DFT results

AgAuIn (space group I4mm, #107)
functional: HSE03
density of electronic states g(E) within roughly 0.4 eV on either side of the Fermi level: 0.293 states/eV per atom

eta2-AlCu (space group C2/m, #12), substitutional gallium on the copper site (Ga<sub>Cu</sub>) (site 2 of 3), 20% Ga-doped
functional: DFT-HSE06
density of electronic states g(E) within roughly 0.4 eV on either side of the Fermi level: 0.242 states/eV per atom

Ge<sub>3</sub>ScSi<sub>3</sub>Y (space group C2/m, #12)
functional: DFT-r2SCAN
density of electronic states g(E) within roughly 0.4 eV on either side of the Fermi level: 0.334 states/eV per atom
enthalpy of mixing ΔH<sub>mix</sub> from the C2/m end members Y<sub>2</sub>Si<sub>3</sub>Ge<sub>3</sub> and Sc<sub>2</sub>Si<sub>3</sub>Ge<sub>3</sub>: 17.47 meV/atom

cadmium selenide (space group Fm-3m, #225), substitutional bromine on the selenium site (Br<sub>Se</sub>), 1 in every 16 substituted
functional: DFT-PBEsol
density of electronic states g(E) within roughly 0.4 eV on either side of the Fermi level: 0.081 states/eV per atom